crystal; system; method; remark; activation energy of diffusion for the defect in the +1 charge state, 100–400 °C [eV]; log10 of the diffusion pre-exponential factor D0 in cm²/s, charge state +1, 100 to 400 °C
hydrogen interstitial (H_i) in a-InGaZnO4 quenched at a rate of 270 K/ps; independent structural model 2 with 168 atoms; HSE06 (relaxed in HSE06) + transition-state theory with r2SCAN prefactors; "a learned potential made the glass; the activation energy is too high, to judge by measurements"; 1.56; -1.1